PBEsol predicts that tetragonal SnIr$_{2}$U$_{2}$ (100) (space group P4/mbm) (3.8 Å slab) has a surface energy per unit area of 1.89 J/m^2. PET-OMAD-S (machine-learned potential) predicts that tetragonal ordered Mg$_{0.8}$Zn$_{0.2}$Rh (space group P4/mmm) has a Voigt–Reuss–Hill shear modulus of 66.39 GPa, a Young's modulus (Voigt–Reuss–Hill average) of 170.4 GPa, a second-order elastic constant C$_{11}$ of 192.3 GPa, a second-order elastic constant C$_{12}$ of 101.7 GPa, a second-order elastic constant C$_{13}$ of 100.6 GPa and a second-order elastic constant C$_{33}$ of 188.0 GPa. PBEsol gives a neutral Sb interstitial in CaCu6Sb4 (space group P3) (33-atom cell, from the pure elements) a formation energy E$_{f}$ of 2.21 eV. PBEsol gives tetragonal Zn$_{5}$ScMg$_{4}$ (space group P4/mmm) a Voigt–Reuss–Hill shear modulus of 30.92 GPa, a Young's modulus (Voigt–Reuss–Hill average) of 79.20 GPa, a second-order elastic constant C$_{11}$ of 79.38 GPa, a second-order elastic constant C$_{12}$ of 46.49 GPa, a second-order elastic constant C$_{13}$ of 53.15 GPa and a second-order elastic constant C$_{33}$ of 77.95 GPa. HSE06 predicts that tetragonal Ca$_{4}$PbBa$_{3}$Te$_{8}$ (space group I4/mmm) has a formation enthalpy of -1.68 eV atom⁻¹. TASK gives half-Heusler HfPtPb (space group F-43m) an electron effective mass m* of 0.12 m_e. HSE06 gives O-site C (next to 3 Al) in orthorhombic magnesium aluminate (space group Cmcm) (6.25% C substitution) (remark: doubtful: two programs disagree under PBEsol) a largest local magnetic moment (spin contribution) of 1.048 μ_B. HSE12s predicts that a two-dimensional (2D) nanosheet of trigonal Sc$_{2}$CF$_{2}$ (space group P$\bar{3}$m1) (4-layer) has a calculated minimum direct band gap of 2.419 eV. PBEsol+D3(BJ) predicts that tetragonal ordered SrSe$_{0.8}$Te$_{0.2}$ (100) (space group I4/m) (14.9 Å slab) (remark: doubtful: it includes the strain energy of another functional's geometry) has a surface energy per unit area of 0.82 J/m^2. HSEsol gives a neutral Ga vacancy in orthorhombic GaZn$_{3}$Ni$_{4}$ (space group Pmma) (cell size N$_{atoms}$ = 32) a density of electronic states g(E) within roughly 0.4 eV on either side of the Fermi level of 0.313 states/eV per atom. r2SCAN predicts that a neutral Nb vacancy in VTa4NbC6 (space group P3m1) (48-atom cell) has a density of electronic states g(E) within roughly 0.4 eV on either side of the Fermi level of 0.307 states/eV per atom. HSE06 gives monoclinic Al$_{2}$Ba$_{3}$Ge$_{4}$ (010) (space group C2/m) (8.7 Å slab) (remark: doubtful) a valence band maximum below the vacuum level of 3.11 eV. PBEsol gives S-site Br (site 2 of 2) in monoclinic Y$_{4}$CSeS$_{2}$ (space group P2/m) (1 out of 8) a substitution energy of 0.91 eV. HSE06 predicts that hexagonal Bi$_{3}$Sc$_{5}$S (space group P6$_{3}$/mcm) has a density of electronic states g(E) within roughly 0.4 eV on either side of the Fermi level of 0.588 states/eV per atom, a Voigt–Reuss–Hill shear modulus of 44.82 GPa, a Young's modulus (Voigt–Reuss–Hill average) of 113.1 GPa, a second-order elastic constant C$_{11}$ of 155.2 GPa, a second-order elastic constant C$_{12}$ of 59.89 GPa and a second-order elastic constant C$_{13}$ of 39.85 GPa. rev-vdW-DF2 gives monoclinic aluminum sulfide (100) (space group C2/m) (7.4 Å slab) a valence band maximum below the vacuum level of 6.33 eV. PBEsol predicts that a neutral Ba vacancy (site 1 of 2) in monoclinic Sn$_{2}$TaBa$_{3}$O$_{9}$ (space group P2/m) (cell size N$_{atoms}$ = 30) has a density of electronic states g(E) within roughly 0.4 eV on either side of the Fermi level of 0.004 states/eV per atom. r2SCAN+SOC predicts that Ca-site Cd in hexagonal Hf$_{3}$CaN$_{4}$ (space group P6$_{3}$/mmc) (1 out of 6) (remark: doubtful: it includes the strain energy of another functional's geometry) has a substitution energy of 3.44 eV. HSE06 predicts that a neutral Cl vacancy (site 1 of 2) in rhombohedral TlLiNa$_{2}$Cl$_{6}$ (space group R3) (40-atom supercell, elemental reference states) (remark: doubtful: it includes the strain energy of another functional's geometry) has a formation energy E$_{f}$ of 1.77 eV. r2SCAN predicts that Al-site Ge (next to 6 Al and 6 Ta) in trigonal Al$_{2}$Ta$_{5}$TiC$_{4}$ (space group P3m1) (1 out of 8) has a unit-cell edge length a of 3.097 Å, a lattice parameter c of 18.95 Å, an avg. dopant–NN distance (12 neighbors) of 2.959 Å and a per-atom volume change ΔV/V$_{0}$ of -0.259 %. BEEF-vdW gives orthorhombic Pt$_{3}$Ba$_{2}$ (110) (space group Cmce) (7.3 Å slab) a density of electronic states g(E) within roughly 0.2 eV on either side of the Fermi level of 0.487 states/eV per atom. rev-vdW-DF2 predicts that orthorhombic SnTi$_{3}$ (010) (5.2 Å slab) (remark: doubtful: it includes the strain energy of another functional's geometry) has a surface energy per unit area of 1.67 J/m^2. SCAN+rVV10 predicts that Ga-site As in GaV$_{2}$C MAX phase (1 out of 8) (remark: doubtful: it includes the strain energy of another functional's geometry) has a substitution energy of 0.17 eV. SG4 predicts that trigonal Cu$_{2}$Ag (space group P$\bar{3}$m1) has a formation enthalpy of 0.11 eV atom⁻¹. SevenNet-l3i5 (machine-learned potential) predicts that orthorhombic AlNiCa (space group Pbcm) has a formation enthalpy of -0.42 eV atom⁻¹. PET-OMat-S (machine-learned potential) gives Ta-site Ga in trigonal TaSi$_{4}$C$_{5}$ (space group P3m1) (1 out of 4) a substitution energy of 0.30 eV. SevenNet-0 (machine-learned potential) gives a neutral native H interstitial in trigonal Cs$_{3}$H$_{2}$Br (space group P$\bar{3}$m1) (24-atom supercell, elemental reference states) a formation energy E$_{f}$ of 0.05 eV. PBEsol+SOC gives tetragonal AlBN$_{2}$ (space group P$\bar{4}$m2) a calculated width of the largest electronic gap close to E$_{F}$ of 2.506 eV and a calculated gap between the highest occupied and lowest unoccupied levels of 2.506 eV. MACE-MPA-0 (machine-learned potential) predicts that tetragonal TiZrSr$_{2}$O$_{6}$ (100) (space group I4/m) (5.6 Å slab) has a surface energy per unit area of 0.76 J/m^2. optB88-vdW predicts that Au-site Pb (site 4 of 4) in orthorhombic Au$_{5}$Ba$_{2}$As$_{3}$ (space group C222) (1 out of 15) (remark: doubtful: it includes the strain energy of another functional's geometry) has a substitution energy of 0.60 eV. r2SCAN predicts that orthorhombic ZrHf$_{2}$CN$_{2}$ (space group Immm) has a density of electronic states g(E) within roughly 0.2 eV on either side of the Fermi level of 0.260 states/eV per atom. PET-OMat-S (machine-learned potential) gives monoclinic LuY$_{3}$Si$_{4}$ (space group Cm) a Debye temperature from elastic constants of 403.8 K. vdW-DF2 gives Pt5PdCu6 (space group P2/m) (remark: doubtful: it includes the strain energy of another functional's geometry) a formation enthalpy of 0.00 eV atom⁻¹.